According to HISS+SOC, a thin film exposing the (11-20) face of BaCdOS (around 8 Å in thickness, indices relative to the ordered structure's axes, outermost Ba exchanged for Pb) has an ionization potential of 6.52 eV.
At the DFT (PBEsol) level, the (100) surface plane of tetragonal Al2MoO6 (#136) (6.7-Å-thick slab) shows an ionization potential of 7.15 eV.
According to rVV10, a freestanding sheet of orthorhombic TiGeTe4 (#36) (1-layer slab) has an ionization potential of 4.74 eV.
At the DFT (r2SCAN) level, the (11-20) surface plane of rhombohedral Pb2CdSnTe4 (#160) (4.5-Å-thick slab) shows an ionization potential of 5.07 eV.
At the rSCAN level, a freestanding sheet of orthorhombic C2N2H5Cl (#36) (2 ML) (remark: doubtful) shows an ionization potential of 7.76 eV.
According to vdW-DF-C09, the (010) surface plane of monoclinic La2ZnIrO6 (#14) (5.7-Å-thick slab) has an ionization potential of 4.39 eV.
According to BEEF-vdW, a freestanding sheet of rhombohedral AsP (#166) (1-layer slab) (remark: doubtful) has an ionization potential of 5.87 eV.
At the DFT (r2SCAN) level, the (001) surface plane of monoclinic potassium tetrachloridoferrate(III) (#14) (4.9-Å-thick slab) shows an ionization potential of 7.64 eV.